Computed values

a 5-layer stack of WSe2 in AbA BcB AbA BcB CaC stacking, sites lettered from the bottom, anions in capitals by r2SCAN+rVV10 (remark: not checked against measurements) -> binding energy per pair of adjacent layers 21.88 meV Å⁻²